First-principles data

Compound & Symmetry & Method & Volume [A^3/atom] \\
\hline
RhZnIn & P-62m & r²SCAN & 16.7 \\
tetragonal EuOs$_4$B$_4$ & P4$_2$/n, no. 86 & r²SCAN & 12.7 \\
monoclinic B$_4$O$_5$F$_2$ & C2/m, no. 12 & r2SCAN+rVV10 & 11.1 \\
tetragonal Hf$_2$Ru$_5$B$_2$Sb & P4/mbm, no. 127 & r²SCAN & 13.8 \\
orthorhombic CaZn$_3$O$_4$ & Amm2, no. 38 & r²SCAN & 12.5 \\
NiIrCuGa & F-43m & r²SCAN & 12.5 \\
rhombohedral KNaBa$_2$I$_6$ & R3, no. 146 & r2SCAN+rVV10 & 47.5 \\
TiBrCl2 & Amm2 & r2SCAN+U+rVV10 & 26.2 \\
Tl2Y2ZrSe6 & C2/m & r2SCAN+rVV10 & 29.5 \\
orthorhombic NbV$_6$Mo$_5$ & Cmmm, no. 65 & r²SCAN & 14.5 \\
orthorhombic BaCa$_2$Ag & Cmcm, no. 63 & r²SCAN & 39.1 \\
orthorhombic ScV$_2$Ru$_5$B$_2$ & Cmmm, no. 65 & r²SCAN & 12.5 \\